First-principles data

(100)-oriented Ti2Ni21B6 surface in Fm-3m, #225 / r2SCAN / surface energy per unit area: 2.80 J/m²
(101)-oriented Cu3Au4Al surface in I4/mmm, #139 / r2SCAN / surface energy per unit area: 1.21 J/m²